formula; symmetry; functional; bulk modulus B [GPa]
rhombohedral BaSr2Ca3As6; R32; LDA; 49
rhombohedral Cd2Zn2S3Te; R3m; Stillinger-Weber (force field); 84
tetragonal Hf2ZrCN2; I4mm; PBEsol; 267
In2Ga3AsP4; Imm2; PET-OMat-S (machine-learned potential); 65
YNi2Ga; R-3m; PBEsol; 102
Ir2RhCo2; Cmcm; PET-OMat-S (machine-learned potential); 223
tetragonal NiCo2Pt; P4/mmm; HSE06; 157
orthorhombic Ba4Li3AgP4; Imm2; PBEsol; 46
monoclinic Ba2InAl3; Cm; PET-OMat-S (machine-learned potential); 35
monoclinic Ga3Al3As4Sb2; Cm; PBEsol; 62
orthorhombic HfV3N4; Pmm2; MACE-MPA-0 (machine-learned potential); 258
trigonal Cs2PuBr6; P-3m1; PBEsol; 12
tetragonal HfZrMoRh; P4mm; PET-OMat-S (machine-learned potential); 160
Zn4TeSe3; P-43m; Stillinger-Weber (force field); 72
tetragonal HfZnAl2; I4/mmm; PBEsol; 109
monoclinic Ag10InSn; C2/m; PET-OMat-S (machine-learned potential); 78